compound, symmetry, functional, calculated onset above band gap [eV], onset of direct absorption at 10 per μm [eV], direct absorption at 589 nm [per μm], efficiency of an ideal solar cell 0.5 μm thick by direct absorption [%]
Li6Ni2O7, "P-1, #2", r2SCAN+U shifted to the HSE06 gap, 0.06, 2.19, 1.6, 19.9